DFT results

Compound, Symmetry, System, Theory, Remark, Highest phonon wavenumber at q = 0 (without LO–TO splitting) [cm⁻¹]
F5V, "Cc, no. 9", pressure: 1 GPa, HSE06+D3(BJ), without LO-TO splitting, 875